Hf3CoRh2Bi3 (I-4m2), (110) surface, no spin | r²SCAN | surface energy 1.55 J/m2
HfMnLa2O6(010) (P2_1/c) | r²SCAN+U | surface energy 1.17 J/m2
CuAu-type GaInAs2 | HSE06 with spin-orbit coupling where it matters, at 300 K | m*_DOS,h (HSE06) 0.27 m_0
Al4Rh2O9 (P-3c1) | HSE06 | calculated smallest valence-to-conduction band separation at the same k-point 3.96 eV | calculated fundamental gap including spin–orbit effects 3.90 eV | density 5.54 g cm⁻³ | energy relative to competing phases 60 meV per atom
Bi2PtNiTiCa (I2_12_12_1), temperature: 300 | Boltzmann equation in PET-MAD, on a structure that the potential relaxed and DFT didn't | average lattice thermal conductivity at 300 K from the Boltzmann transport equation with a machine-learned potential 2.24 W m⁻¹ K⁻¹ | MLIP-BTE lattice thermal conductivity κL in the best-conducting direction at 300 K 2.35 W m⁻¹ K⁻¹ | κL along the lowest-κ direction at 300 K (MLIP, BTE) 2.06 W m⁻¹ K⁻¹ | lattice thermal conductivity anisotropy ratio κ_max/κ_min at 300 K (BTE, machine-learned potential) 1.14 | directionally averaged lattice thermal conductivity κL of the isotopically pure crystal at 300 K from the phonon BTE with an ML potential 2.25 W m⁻¹ K⁻¹ | avg. phonon linewidth/frequency (300 K, BTE, ML potential) 1.10 %
AlCo3Ni2Na2O12 (P31m) | r²SCAN | shear modulus of elasticity 44 GPa | Young's modulus E 110 GPa
Sc2Lu2Te3Se2S2(01-1) (P-1) | r²SCAN | surface energy 0.26 J/m2
Cd3Zn5Br16 (P21/m) | r²SCAN+rVV10 | volume 29.6 Å^3/atom